Within optB88-vdW//rev-vdW-DF2, the reaction CCHCC(C)O* → CCHC* + CCO* on Ir(211) (remark: not checked against measurements) is found to have a reaction energy relative to isolated adsorbed species, without coadsorbate interactions of -0.29 eV.
Within r2SCAN-D4//ωB97X-D3(BJ), gaseous SnI (name: tin monoiodide) (remark: not checked against measurements; probably a little low, as the bonds to iodine come out too short) is found to have an E(neutral) − E(anion) with both at the neutral equilibrium geometry of 1.40 eV and a vertical detachment energy of the anion of 1.60 eV.
the reactant adduct of the vapor-phase abstraction step Pt(CH3)2(CO)2 + H → Pt(CH2)(CH3)(CO)2 + H2 (S = 1/2) was studied in ωB97M-V//ωB97X-D3(BJ) (remark: not checked against measurements), where its enthalpy relative to the separated reactants at 298 K equals 1.1 kJ mol⁻¹.
The initial uptake of tricarbonyl(trimethylenemethane)ruthenium after the inhibitor thiophene (100 Pa; a full layer wherever it stays) on clean TiN(100) slab versus an a-Si3N4 slab with mixed termination (4.3 NH2 + 4.3 NH per nm²) (under 10 Pa of precursor) was studied in transition-state theory on rev-vdW-DF2//r2SCAN+rVV10 (no better than guessing on published processes) (remark: this method missed its lab check on sticking probabilities; first steps on ideal surfaces, not a film's selectivity; one patch of a glass that a learned potential made; the limits are for a further step that takes 1 s or no time; the slab has a lower form; this approach missed its lab check on selectivity), where its log₁₀ of uptake rate on TiN(100) over Si3N4 (lower limit, 150 °C) equals 3.8, its log₁₀ of uptake rate on TiN(100) over Si3N4 (lower limit, 250 °C) equals 0.6, its log₁₀ of uptake rate on TiN(100) over Si3N4 (lower limit, 350 °C) equals -1.6, its log10(r_TiN(100)/r_Si3N4) upper bound (150 °C) equals 13.7, its log10(r_TiN(100)/r_Si3N4) upper bound (250 °C) equals 12.0 and its log10(r_TiN(100)/r_Si3N4) upper bound (350 °C) equals 9.7.
P_S in free-standing monolayer 1T-SnS2 was studied in rev-vdW-DF2 (remark: a lower bound, as the guest's own compounds aren't counted; not checked against measurements), where its formation energy for q = 0, Sn-rich, with μ_P set by black P equals 1.68 eV and its formation energy for q = 0, S-rich, with μ_P set by black P equals 2.24 eV.
Within r²SCAN, an In atom (bonded to 6 O; 3.89 Å from the defect) at an O vacancy (charge 0; the missing O was bonded to 1 Ga and 3 Zn; nearest metals Zn at 1.4 Å, Ga at 1.6 Å, Zn at 2.0 Å, Zn at 2.0 Å and Ga at 3.1 Å) in amorphous 1:3:2 indium-gallium-zinc oxide (remark: such values missed their lab check, which had only other elements; a learned potential made the glass; the sign means little, as η is near 1) is found to have a nuclear quadrupole interaction constant C_Q(¹¹⁵In) of 252 MHz and a quadrupolar asymmetry parameter η_Q of 0.95.
the reaction MoCl5(g) + 9 SiH3Cl(g) → MoSi2(s) + 7 SiCl2(g) + 27/2 H2(g) was studied in ωB97M-V with measured sublimation enthalpies and rev-vdW-DF2's formation energy of the solid (remark: this method missed its lab check), where its ΔH_r at 298 K equals 3.01 eV.
a free-standing (001) film of 2 cation layers cut from monoclinic (P21/c) HfO2 (in-plane lattice relaxed, with areas as cut, bare) was studied in r2SCAN+rVV10 (remark: not checked against measurements; the film left that phase as it relaxed, and what it became depends on the search), where its lower principal in-plane strain from the bulk's lattice (positive if tensile) equals -10.58 %, its higher principal in-plane strain from the bulk's lattice (positive if tensile) equals 7.72 % and its energy gained by relaxing the in-plane lattice equals 917.2 meV per cation.
Within optB88-vdW//r2SCAN+rVV10, triethylaluminium adsorbed on bare Mo(110) (1.12 nm² cell) (remark: not checked against measurements) is found to have a molecular E_ads, negative for exothermic adsorption of -2.19 eV.
Within r2SCAN+rVV10, the reaction O-H* + Mo(PhEt)2 → O-Mo(PhEt)(PhEt·H)* (Mo(PhEt)2 = bis(ethylbenzene)molybdenum) at a full inhibitor layer of acetic acid (bound by AcOH + OH* → C2H3O2* + H2O; 3.4 per nm²) on OH-terminated amorphous SiO2 (4.1 OH nm⁻²) (1.45 nm² supercell) (remark: not checked against measurements; a spectator ligand has slipped on or left its metal; one patch of a glass that a learned potential made; the slab has a lower form) is found to have a ΔE‡ relative to the separated reactants of 1.28 eV, a reaction barrier from the adsorbed state of 1.99 eV, a ΔE_TS, inhibited minus uninhibited surface, each at its best site of 1.38 eV and an energy of the adsorbed products relative to the separated reactants of 1.20 eV.
the aqueous SiF3-OSi(OH)3 + HCl reaction (Si–O cleavage, SiO2 cluster model) (extra explicit H2O: 3, etchant: 1 mol/L, preassociated, mechanism: associative) was studied in LC-ωPBE-D3(BJ)/SMD//B3LYP-D4 (remark: this method missed its lab check), where its Gibbs free energy of activation ΔG‡ at 25 °C for the greatest climb from the reactants or any previously reached minimum equals 74.0 kJ mol⁻¹ and its log₁₀(k_TST/s⁻¹) per bond (25 °C, [preassociated etchant] = 1 M) equals -0.2.
The removal of one surface atom as H2O(g) on hydroxylated rutile SnO2(110), with 4.7 terminal OH and 4.7 bridging OH per nm², after adsorbing 3.1 HCl per nm² (1.29 nm² surface cell) was studied in RPBE//r2SCAN+rVV10 (remark: not checked against measurements; an upper bound; sensitive to the slab's thickness), where its removal energy at the easiest site found, with any ligands taken from the surface equals 0.41 eV.
gaseous MoCl2(PMe3)2⁺ (quartet, cation of: dichlorobis(trimethylphosphine)molybdenum) was studied in ωB97M-V//ωB97X-D3(BJ) (remark: a ground state's spin is unsure), where its change in electronic energy from quartet to doublet equals 0.02 eV.
aq. Br2 oxidation of GeH2(OH)-SGeH3 (Ge-S bond, GeS2 cluster model) (3 additional explicit water molecules, 1 M etchant, stepwise oxidation) was studied in PBE0-D3(BJ)/SMD//B3LYP-D4 (remark: this method missed its lab check; the vibrations don't confirm a saddle), where its Gibbs energy of the second transition state relative to the separated reactants (Ge-O forms and Ge-S breaks, 25 °C) equals 5.6 kJ/mol.
Sn single atom on pristine 1H-phase MoTe2 monolayer, free-standing was studied in HSE06+rVV10 on r2SCAN+rVV10 geometries (remark: not checked against measurements; the top is a crossing of two electronic states; a trap on the path costs more to leave; assumes that the spin changes freely), where its activation energy for penetration of the sheet from the site where it lands equals 2.02 eV.
The reaction RuO4 → RuO3* + O* at a full inhibitor layer of methanethiol (bound by MeSH → CH3S* + ½ H2; 6.3 per nm²) on bare Ru(0001) slab (1.57 nm² supercell) was studied in rev-vdW-DF2//r2SCAN+rVV10 (remark: not checked against measurements; an unconfirmed saddle; other bonds change too; the inhibitors move aside, over an unknown barrier), where its ΔE‡ relative to the separated reactants equals -2.16 eV and its ΔE_TS, inhibited minus uninhibited surface, each at its best site equals 2.37 eV.
Within r²SCAN, a (110)-oriented InAs surface (space group F-43m) (optimized 1×1 slab, 19.4 Å thick, cut between layers with spacing d = 2.16 Å, In + As termination at both top and bottom) (remark: may be a surface state) is found to have an energy to raise an electron from the highest filled state to the vacuum level of 5.09 eV.
Within LAK on r2SCAN geometries, an In atom (bonded to 5 O; 3.09 Å from the defect) at an O vacancy holding one H (charge +1; as H on metal; the missing O was bonded to 3 In and 1 Zn; nearest metals In at 1.9 Å, Zn at 2.0 Å, In at 2.5 Å, In at 3.1 Å and Zn at 3.5 Å) in amorphous 4:2:3 indium-gallium-zinc oxide (remark: such values missed their lab check, which had only other elements; a learned potential made the glass) is found to have a nuclear quadrupole interaction constant C_Q(¹¹⁵In) of -290 MHz.
a lone rhodium adatom at a B step on Rh(111) whose edge has silicon in every second site was studied in transition-state theory on PBEsol (remark: the same calculation in r2SCAN+rVV10 missed its lab check on barriers; the added element's arrangement is assumed), where its adatom jump rate per path on the terrace at 25 °C equals 1.5e+09 s⁻¹, its adatom jump rate per path on the terrace at 100 °C equals 6.4e+09 s⁻¹, its adatom jump rate per path on the terrace at 250 °C equals 3.4e+10 s⁻¹ and its adatom jump rate per path on the terrace at 400 °C equals 8.7e+10 s⁻¹.
Within ωB97M-V//r2SCAN+rVV10, SOCl2 adsorbed on the clean m-ZrO2(-111) surface (coverage 0.75 per nm², reacted: split into SOCl (on O and Zr) and Cl (on Zr), 1 S-Cl bond opened) (remark: not checked against measurements; other products may be lower) is found to have a reactive adsorption energy E_ads vs. gas-phase adsorbate (more negative = stronger binding) of -3.40 eV.
orthorhombic antipolar Hf0.5Zr0.5O2 (space group No. 61, Pbca) containing tin on 6.25% of its cation sites (zero stress, one Hf15Zr15Sn2O64 special quasirandom structure (SQS)) was studied in HSE06 on r2SCAN+rVV10 geometries (remark: not checked against measurements), where its calculated band-gap energy (counting any defect levels) equals 5.46 eV.
Within ωB97M-V/SMD//B3LYP-D4, the initial intermediate in aqueous-phase Si–O bond breaking by H3PO4 in the SiF3–OSi(OH)2F cluster model of SiO2 (3 further explicit waters, etchant at 1 mol/L, associative path; at this point: adduct) is found to have a Wiberg bond order (WBO) of the silicon–oxygen bond to the leaving group of 0.68, an IAO partial charge of the central Si of 2.04 e and an IAO charge q(O) of the leaving atom of -1.03 e.
Within PBE0-D3(BJ)/SMD//B3LYP-D4, the aqueous cleavage of the Ge-H bond of Ge(SiH3)(OH)2-H (a cluster model of SiGe) by OH⁻ (3 further explicit waters, etchant at 1 mol/L, an alternative to the lowest path found, associative path) (remark: this method missed its lab check; ωB97M-V's barriers for Ge and SiGe are far above those from measured etch rates) is found to have a Gibbs free energy of activation ΔG‡ at 25 °C for the greatest climb from the reactants or any previously reached minimum of 87.7 kJ mol⁻¹.
antipolar orthorhombic (Pbca) Hf0.5Zr0.5O2 with Mg on 3.12% of the cation sites and compensating vacancies on 1.56% of the O sites (clamped to the polar phase's (111) plane at 0% biaxial strain, in its own lowest orientation, one quasi-random Zr16Hf15MgO63 cell) was studied in r2SCAN+rVV10 (remark: not checked against measurements), where its shortest edge length of the pseudo-cubic unit cell equals 5.024 angstrom, its intermediate-length cell edge in the pseudocubic setting equals 5.076 angstrom and its longest pseudocubic axis equals 5.244 angstrom.
Within B3LYP-D4/C-PCM, the aqueous Si(OSiH3)3-OH + H3PO4 reaction (Si–O cleavage, SiO2 cluster model) (associative attack at 1 molar etchant, with 3 more water molecules included explicitly) (remark: this method missed its lab check) is found to have a Gibbs energy change at 25 °C on going from the structure at the foot of the ωB97M-V barrier to the one at its top of 68.1 kJ mol⁻¹.
Within r²SCAN, substitutional La on the Hf site in the W(110)/m-HfO2(010)/W(110) metal–insulator–metal stack (2.6 Å from the electrode surface plane at interface 1, coordinated by 5 O, 9.4×10¹³ cm⁻²) (remark: one site in one model; only its sign was checked against measurements) is found to have a ΔΦ_B,n (> 0 when the effective work function increases) of 0.07 eV.
Within ωB97M-V/SMD//B3LYP-D4, the H2O + Ge(SiH3)(OSiH3)3 reaction yielding Ge(OH)(OSiH3)3 + SiH4 in water (solutes in molecular (undissociated) form, 1 M in pure water, implicit solvation only) (remark: checked against only a few measurements) is found to have a G(products) − G(reactants) at 25 °C of -22.0 kJ mol⁻¹ and a reaction energy (electronic, no ZPE or thermal corrections) of -1.7 kJ mol⁻¹.
Within ωB97M-V//ωB97X-D3(BJ), gaseous Mo(allyl)2⁺ (cation of: bis(allyl)molybdenum) is found to have a lowest-energy spin multiplicity of 4.
the Σ35 (513)[11-2] symmetric tilt grain boundary in fcc Ag was studied in RPBE (remark: not checked against measurements), where its interfacial work of separation equals 1.00 J/m2.
Within PBEsol (partly with r2SCAN force constants) + T-matrix and Boltzmann transport, Zr on Si's site in diamond cubic Si (space group Fd-3m) (neutral, Zr relaxed off the site) (remark: the same calculation in r2SCAN missed its lab check; rough, as it's largely extrapolated to long waves; from a small supercell, whose images affect the defect strongly) is found to have a lattice thermal conductivity (LTC) with 1 × 10^21 defects/cm^3 at T = 300 K of 18.6 W m⁻¹ K⁻¹.
N on O's site next to Sn on Ga's site in InGaZnO4 (space group P2/m) (with its cations ordered, in its lowest form at each charge) was studied in r²SCAN (remark: its two charges lie on unlike sites or axes; not checked against measurements), where its (+/0) donor level above the valence band equals 0.52 eV, its pressure coefficient of the (+1/0) charge transition level with respect to the valence band edge equals -13 meV/GPa and its pressure coefficient of the (+1/0) transition level relative to the conduction band, as depth below the CBM equals 32 meV/GPa.
A Zn atom (bonded to 4 O; to 5 O without the defect; 2.18 Å from the defect) at an O vacancy holding one H (charge -1; as H on metal; the missing O was bonded to 1 In, 1 Ga and 2 Zn; nearest metals In at 1.7 Å, In at 2.1 Å, Zn at 2.2 Å, Ga at 2.7 Å and Zn at 3.2 Å) in amorphous 1:1:2 indium-gallium-zinc oxide was studied in r²SCAN (remark: not checked against measurements; a learned potential made the glass; metals trap two of the electrons, and in HSE06 such forms are almost never as stable as charge +1; includes a lasting rearrangement of the glass; without the cell's charged background, about 0.2 eV higher per unit of positive charge; with the core hole its sign may differ), where its Zn 1s binding energy shift in the initial-state approximation, relative to the Zn mean in the pristine film equals 0.33 eV and its initial-state Zn 1s core-level shift (CLS) from the same atom's binding energy in the pristine structure equals 0.57 eV.